Simulation summary

r2SCAN meta-GGA predicts that the tetragonal In<sub>2</sub>Ni (1 0 1) surface (space group I4/mcm) (6.3 Å film) (remark: doubtful) has a density of electronic states g(E) within roughly 0.2 eV on either side of the Fermi level of 0.581 states/eV per atom. WC gives a thin film exposing the (11-20) face of BPTa<sub>2</sub> (about 8 Å thick (on the ordered crystal's own axes), with Ga for the outermost B) a density of electronic states g(E) within roughly 0.2 eV on either side of the Fermi level of 0.627 states/eV per atom. DFT (PBE) predicts that MgCuAl2 (space group Cmcm) has a density of electronic states g(E) within roughly 0.2 eV on either side of the Fermi level of 0.263 states/eV per atom. DFT-LDA predicts that the (100) surface of TaNbN2 (space group Imm2) (7.3 Å film) has a density of electronic states g(E) within roughly 0.2 eV on either side of the Fermi level of 0.530 states/eV per atom.